First-principles data

* Au6ZnAl2 [Fmmm]: r2SCAN unscreened plasma energy of the conduction electrons 8.19 eV, quasi-static Q_LSPR (−ε1/ε2) at 633 nm 1.5, solar absorptance αs (opaque) 21 %, visible light transmittance of a 10 nm film 29 %, width of the hyperbolic frequency range 0.00 eV, average interband dielectric loss factor ε″ over the 800–2500 nm band 29
* Ba₄PdAu₃ [No. 25]: r2SCAN unscreened plasma energy of the conduction electrons 3.53 eV, smallest eigenvalue of the unscreened plasma frequency tensor 2.59 eV, lowest bulk plasmon energy 7.26 eV, quasi-static Q_LSPR (−ε1/ε2) at 633 nm 0.12, solar absorptance αs (opaque) 51 %, visible light transmittance of a 10 nm film 47 %
* WNi₉Ga₂ [No. 123]: r2SCAN unscreened plasma energy of the conduction electrons 2.25 eV, smallest eigenvalue of the unscreened plasma frequency tensor 1.76 eV, lowest bulk plasmon energy 17.57 eV, quasi-static Q_LSPR (−ε1/ε2) at 633 nm 0.28, solar absorptance αs (opaque) 35 %, visible light transmittance of a 10 nm film 16 %
* La₂Pd₃PtSb₄ [No. 115]: r2SCAN unscreened plasma energy of the conduction electrons 3.83 eV, smallest eigenvalue of the unscreened plasma frequency tensor 2.99 eV, lowest bulk plasmon energy 14.00 eV, solar absorptance αs (opaque) 45 %, visible light transmittance of a 10 nm film 28 %, width of the hyperbolic frequency range 0.00 eV